## cubic CdTe (space group Fm-3m), lattice fixed to that of MnTe
GGA-PBE results
Hill-averaged Poisson ratio: 0.370
polycrystalline longitudinal sound velocity: 4.244 km s⁻¹
transverse sound velocity v$_t$ of the polycrystalline aggregate: 1.928 km s⁻¹
Debye temperature Θ$_D$ from the average sound velocity: 224.6 K
experiment: unstrained CdTe (sphalerite, F-43m): Debye temperature = 163 K (0 K); unstrained CdTe (zincblende, F-43m): Poisson's ratio = 0.41, longitudinal speed of sound = 3.35 km/s, transverse speed of sound = 1.7 km/s (300 K)

## rhombohedral Tl$_2$Ni$_3$S$_2$ (space group R-3m), (10-10) biaxial strain, ε = +3%
GGA-PBEsol results
unit cell dimension c: 14.12 Å
crystal density: 8.992 g cm⁻³
mean nearest-neighbour distance: 2.319 Å
shortest center-to-vertex distance in the Tl coordination polyhedron: 2.675 Å
longest Tl bond length in the first coordination shell: 2.846 Å
ε$_⊥$ (normal to the (10-10) plane): -2.743 %

## MnZn3 (space group Pm-3m)
GGA-PBEsol results
remark: not the ground state
magnetic moment: 0.60 μB per atom

## trigonal GaScCu$_2$O$_4$ (space group P-3m1)
GGA-PBEsol results
conduction-band effective mass: 0.47 m0

## rhombohedral Bi$_2$S$_3$ (space group R-3m)
r2SCAN+rVV10 results
remark: without LO-TO splitting
highest Γ-point phonon frequency: 269 1/cm

## monoclinic Hg$_5$CdTe$_6$ (space group C2), (001) plane strained biaxially by +3%, remaining dimensions unchanged
GLLB-SC results
conduction-band effective mass: 0.33 m0

## hexagonal Rh$_3$LaSi$_2$ (space group P6/mmm)
GGA-PBEsol results
E$_{form}$: -1.06 eV atom⁻¹

## monoclinic SnPb$_2$Hg (space group Cm), at p = 6 GPa
r²SCAN results
volume: 25.8 Å³ per atom

## tetragonal Cr$_2$WTiC$_2$ (space group P4mm), uniaxial strain ∥ [110]: -1.5%
LDA results
density of states within about 0.2 eV of the Fermi energy: 0.607 states/eV per atom

## rhombohedral Ni$_2$Pt$_3$Co$_3$ (space group R3m)
GGA-PBE results
length of lattice vector a: 2.667 Å
unit cell dimension c: 50.95 Å
crystal density: 13.96 g cm⁻³
mean nearest-neighbour distance: 2.552 Å

## monoclinic BiInAu$_{10}$ (space group C2), (100) biaxial strain, ε = -0.5%
GGA-PBEsol results
density of states within about 0.4 eV of the Fermi energy: 0.292 states/eV per atom
strain energy E$_s$: 0.465 meV/atom
mean in-plane stress σ$_∥$ (positive = tensile): -0.805 GPa

## BaSrO2 (space group R-3m)
PBEsol+D3(BJ) results
hole effective mass (harmonic mean over directions): 1.189 m0

## Co3O4 (space group Fd-3m), +4.5% biaxial strain in the (001) plane, other dimensions held
GGA-PBE results
remark: doubtful
mean nearest-neighbour distance: 1.953 Å
shortest center-to-vertex distance in the O coordination polyhedron: 1.948 Å
longest O bond length in the first coordination shell: 1.993 Å

## tetragonal CuSnO$_2$ (space group P4mm)
revPBE+D3 results
density of states within about 0.2 eV of the Fermi energy: 0.396 states/eV per atom
Fermi-surface average of v$_F$: 3.482 10⁵ m/s

## trigonal Si$_6$GeC$_5$ (space group P31m)
LAK results
remark: doubtful
conduction-band effective mass: 0.33 m0

## orthorhombic TaZrSiGe (space group Pmm2), at p = 16 GPa
GGA-PBE results
volume: 15.9 Å³ per atom